DFT results

Within DFT (r2SCAN), a freestanding 0.44-nm-thick (100)-oriented thin film of CoSi (cobalt monosilicide) (space group P2_13, No. 198) (8 atomic planes, top and bottom Co/Si-terminated and truncated 1.32 Å above the next Co/Si plane) (remark: magnetic here, unlike the bulk, perhaps spuriously; functionals differ widely on its moments) is found to have a Fermi-level DOS per atom of 0.211 states/(eV atom). Within RPBE on rescaled r2SCAN geometries, a freestanding 0.67-nm-thick (110)-oriented thin film of W (tungsten) (space group Im-3m, No. 229) (3-atomic-layer slab, ordered Cl adsorption on the top side at a coverage of 7 × 10¹⁴ atoms/cm²) is found to have a DOS at E_F per conductor atom of 0.845 states/(eV atom). Within PBEsol + non-self-consistent spin-orbit coupling on rescaled r2SCAN geometries, a free-standing 0.78 nm thick (001) film of WSi2 (space group I4/mmm) (6 atomic layers, both faces Si-terminated and cut 1.29 Å above the next W layer) is found to have a Fermi-level DOS per atom of 0.714 states/(eV atom). Within PBEsol on rescaled r2SCAN geometries, a freestanding 1.77-nm-thick (001)-oriented thin film of NbAs (niobium arsenide) (space group I4_1md, No. 109) (asymmetric slab of 12 atomic layers, Nb-terminated top surface) is found to have a Fermi-level DOS per atom of 0.465 states/(eV atom).